DFT results

crystal & symmetry & system & method & volume [Å³ per atom] \\
\hline
GeCSi2O8 & C2 & - & r2SCAN meta-GGA & 12 \\
ordered Cd₀.₅Zn₀.₅O & P4̄m2, no. 115 & uniaxially strained by +0.75% along [100] & DFT (PBE) & 14 \\